First-principles data

Calculations on CsCu4Se3 in No. 123 with PBE yield a volume per atom of 22.1 Å³/atom. With PBEsol, we obtain for ordered W0.75Mo0.25Si2 in No. 12 a volume per atom of 13.4 Å³/atom.